Computed values

Cs2LaPuSe4 (space group No. 10)
functional: r2SCAN+rVV10
Pu 5f PDOS per atom integrated over occupied states: 5.3
plutonium 5f band centre (filled states only, valence band top at zero): -0.67 eV
Se 4p PDOS per atom integrated over occupied states: 4.8
selenium 4p band centre (filled states only, valence band top at zero): -2.19 eV

Mg6PtAg3 (space group No. 11)
functional: DFT (r2SCAN)
Pt 5d PDOS per atom integrated over occupied states: 9.5
occupied Pt 5d band centre relative to E_F: -3.29 eV
Ag 4d PDOS per atom integrated over occupied states: 9.9
occupied Ag 4d band centre relative to E_F: -5.40 eV

Ba3P4 (space group No. 43)
functional: r2SCAN+rVV10
Ba 5p PDOS per atom integrated over occupied states: 6.0
barium 5p band centre (filled states only, valence band top at zero): -13.28 eV
P 3p PDOS per atom integrated over occupied states: 4.2
phosphorus 3p band centre (filled states only, valence band top at zero): -2.44 eV

C10H20O4 (space group No. 2)
functional: r2SCAN+rVV10
C 2p PDOS per atom integrated over occupied states: 2.9
carbon 2p band centre (filled states only, valence band top at zero): -4.22 eV
H 1s PDOS per atom integrated over occupied states: 0.7
hydrogen 1s band centre (filled states only, valence band top at zero): -4.89 eV
O 2p PDOS per atom integrated over occupied states: 4.6
oxygen 2p band centre (filled states only, valence band top at zero): -3.38 eV

C12H10CrO3S (space group P21)
functional: r2SCAN+rVV10
O 2p PDOS per atom integrated over occupied states: 4.5
oxygen 2p band centre (filled states only, valence band top at zero): -5.99 eV
S 3p PDOS per atom integrated over occupied states: 4.0
sulfur 3p band centre (filled states only, valence band top at zero): -2.26 eV

C8H7Cl4N2O2 (space group No. 11)
functional: r2SCAN+rVV10
C 2p PDOS per atom integrated over occupied states: 2.4
occupied C 2p band centre relative to E_F: -6.51 eV
H 1s PDOS per atom integrated over occupied states: 0.5
occupied H 1s band centre relative to E_F: -8.16 eV
O 2p PDOS per atom integrated over occupied states: 4.7
occupied O 2p band centre relative to E_F: -4.48 eV

WCl6 (space group R-3)
functional: r2SCAN+rVV10
W 5d PDOS per atom integrated over occupied states: 4.2
Cl 3p PDOS per atom integrated over occupied states: 5.2
chlorine 3p band centre (filled states only, valence band top at zero): -1.71 eV

TlPb2InCl8 (space group No. 10)
functional: r2SCAN+rVV10
Tl 6s PDOS per atom integrated over occupied states: 2.0
thallium 6s band centre (filled states only, valence band top at zero): -2.72 eV
Tl 6p PDOS per atom integrated over occupied states: 0.7
Pb 6s PDOS per atom integrated over occupied states: 2.0
lead 6s band centre (filled states only, valence band top at zero): -6.35 eV
Pb 6p PDOS per atom integrated over occupied states: 1.2

SrNiIO6 (space group No. 5)
functional: DFT (r2SCAN)
Ni 3d PDOS per atom integrated over occupied states: 8.1
nickel 3d band centre (filled states only, valence band top at zero): -2.54 eV
I 5p PDOS per atom integrated over occupied states: 1.4
iodine 5p band centre (filled states only, valence band top at zero): -7.08 eV
O 2p PDOS per atom integrated over occupied states: 5.0
oxygen 2p band centre (filled states only, valence band top at zero): -3.47 eV

Co4SbAs3 (space group Pm)
functional: DFT (r2SCAN)
Co 3d PDOS per atom integrated over occupied states: 8.0
occupied Co 3d band centre relative to E_F: -1.96 eV
Sb 5s PDOS per atom integrated over occupied states: 1.6
occupied Sb 5s band centre relative to E_F: -10.19 eV
Sb 5p PDOS per atom integrated over occupied states: 3.3
occupied Sb 5p band centre relative to E_F: -4.28 eV

CsTlV2O6 (space group No. 15)
functional: DFT (r2SCAN)
V 3d PDOS per atom integrated over occupied states: 3.0
vanadium 3d band centre (filled states only, valence band top at zero): -3.17 eV
O 2p PDOS per atom integrated over occupied states: 4.8
oxygen 2p band centre (filled states only, valence band top at zero): -2.23 eV

Ba4SrMo3O12 (space group No. 71)
functional: r2SCAN+U
Ba 5p PDOS per atom integrated over occupied states: 5.9
barium 5p band centre (filled states only, valence band top at zero): -12.77 eV
Mo 4d PDOS per atom integrated over occupied states: 3.6
molybdenum 4d band centre (filled states only, valence band top at zero): -4.91 eV
O 2p PDOS per atom integrated over occupied states: 5.0
oxygen 2p band centre (filled states only, valence band top at zero): -3.87 eV

Li3CrF6 (space group Pna21)
functional: r2SCAN+U
Cr 3d PDOS per atom integrated over occupied states: 3.9
chromium 3d band centre (filled states only, valence band top at zero): -1.97 eV
F 2p PDOS per atom integrated over occupied states: 5.7
fluorine 2p band centre (filled states only, valence band top at zero): -3.58 eV

Ba3Mn2HfO9 (space group No. 194)
functional: r2SCAN+U
Ba 5p PDOS per atom integrated over occupied states: 5.9
barium 5p band centre (filled states only, valence band top at zero): -10.39 eV
Mn 3d PDOS per atom integrated over occupied states: 4.8
manganese 3d band centre (filled states only, valence band top at zero): -3.65 eV
Hf 5d PDOS per atom integrated over occupied states: 1.9
hafnium 5d band centre (filled states only, valence band top at zero): -3.03 eV

RbBa2CrBr8 (space group P2/m)
functional: r2SCAN+U+rVV10
Rb 4p PDOS per atom integrated over occupied states: 6.0
rubidium 4p band centre (filled states only, valence band top at zero): -9.58 eV
Ba 5p PDOS per atom integrated over occupied states: 6.0
barium 5p band centre (filled states only, valence band top at zero): -11.45 eV
Cr 3d PDOS per atom integrated over occupied states: 4.6
chromium 3d band centre (filled states only, valence band top at zero): -2.26 eV

La3SnGe (space group Fmmm)
functional: DFT (r2SCAN)
Sn 5p PDOS per atom integrated over occupied states: 2.8
occupied Sn 5p band centre relative to E_F: -2.12 eV
Ge 4s PDOS per atom integrated over occupied states: 1.3
occupied Ge 4s band centre relative to E_F: -8.02 eV
Ge 4p PDOS per atom integrated over occupied states: 2.9
occupied Ge 4p band centre relative to E_F: -1.87 eV